First-principles data

Formula & Theory & Remark & Result \\
\hline
symmetric [001] tilt boundary Σ5(210) in fcc Ir & r2SCAN & this method missed its lab check & E$_{GB}$ 1.634 J m-2; V$_{exc}$ per unit area 0.40 Å \\
the asymmetric 40.5° grain boundary (5 -14 3)/(-5 -13 6) (Σ23) in fcc Rh & r2SCAN & not checked against measurements & E$_{GB}$ 1.68 J m-2 \\
asymmetric 38.8° grain boundary (-8 -11 10)/(16 -5 -2) (Σ95) in fcc Cu & r2SCAN & not checked against measurements; sensitive to the k-points & E$_{GB}$ 1.05 J m-2 \\
Σ83 (735)[11-2] symmetric tilt grain boundary in bcc W & r2SCAN & this method missed its lab check & E$_{GB}$ 2.739 J m-2; V$_{exc}$ per unit area 0.28 Å \\
the Σ33 (118)[1-10] symmetric tilt grain boundary in fcc Al & r2SCAN & this method missed its lab check & E$_{GB}$ 0.616 J m-2; V$_{exc}$ per unit area 0.36 Å \\
[1$\bar{1}$0] symmetric tilt boundary Σ11(332) in BCC molybdenum & RPBE & the same calculation in r2SCAN missed its lab check & E$_{GB}$ 1.713 J m-2 \\